| formula | theory | remark | adsorption energy relative to the free atom (negative = bound) [eV] |
|---|---|---|---|
| one Ru adatom on the Cu(111) surface biaxially compressed by 3% | PBEsol | the same calculation in r2SCAN+rVV10 missed its lab check on metal adatoms | -3.900 |